DFT results

1. dehydrated a-SiO2 (strained, exposed Si sites, 1.4 free OH nm⁻²), Cl atom (bonded to B; one of 3 alike) of intact adsorbed BCl3, adsorption density 0.69 nm⁻²: PBEsol ΔSCF on r2SCAN+rVV10 geometries (remark: its lab check passed, but had no case like this; one small patch, and a learned potential made the glass; the surface is metastable, as it has a lower form; at best metastable, as a reacted form is lower) Cl 2p3/2 XPS binding energy referred to the vacuum level of the surface before adsorption and calibrated to a single measured peak 204.74 eV